H2 adsorbed on a full inhibitor layer of acetylacetone (enol) (bound by Hacac + OH* → C5H7O2* + H2O; 3.1 per nm²) on amorphous Ta2O5 with 4.7 OH per nm² (1.27 nm² cell, gas at 10 Pa) was studied in transition-state theory on ωB97M-V//r2SCAN+rVV10 (remark: r2SCAN+rVV10 missed its lab check on layers' densities and losses; one patch of a glass that a learned potential made; the slab has a lower form), where its log10 of the fractional coverage of physisorbed or chemisorbed intact molecules in equilibrium with the gas at 250 °C, not counting reactions equals -7.1.
A fluorine-for-oxygen substitution in HfO₂ (No. 29) (charge 0, spin 1/2, on the O site with 3 Hf at a mean 2.10 Å, about C1 symmetry, nucleus: Hf with 7 O at 2.07 to 2.19 Å, 3.3 Å from the atom with the most spin) was studied in HSE06 hybrid DFT (remark: this charge is never the stable one; the electron may be partly the host's own), where its local spin population from Voronoi analysis equals 0.070 electrons, its p-orbital spin population in the atom's PAW sphere equals 0.001 electrons and its integrated d spin density inside the atomic PAW sphere equals 0.058 electrons.
the polar o-phase of ZrO₂ (Pca2_1) with Si substituting 3.12% of the cations and 1.56% of the O sites left vacant without charge compensation (no applied stress, random alloy modelled by one Zr₃₁SiO₆₃ SQS, single-domain, axis convention: 1 the longest axis, 3 parallel to P on the fluorite-referenced branch) was studied in r2SCAN meta-GGA (remark: not checked against measurements), where its stiffness matrix element C11 equals 328 GPa, its stiffness matrix element C22 equals 364 GPa, its stiffness matrix element C33 equals 361 GPa, its stiffness matrix element C23 equals 120 GPa, its stiffness matrix element C13 equals 95 GPa and its stiffness matrix element C12 equals 123 GPa.
A phosphorus-for-silicon substitution complexed with a vacancy on the carbon sublattice in 4H-SiC (No. 186) (4H polytype, charge +2, spin 1/2, on the quasi-cubic site of C and the quasi-cubic site of Si, about C3v symmetry, nucleus: Si with 3 C at 1.85 to 1.86 Å, 3.25 Å from the atom with the most spin, mean of 3 alike) was studied in HSE06 hybrid DFT, where its local spin population from Voronoi analysis equals 0.079 electrons, its local s-channel spin population (PAW-sphere projection) equals 0.005 electrons, its p-orbital spin population in the atom's PAW sphere equals 0.020 electrons and its integrated d spin density inside the atomic PAW sphere equals 0.004 electrons.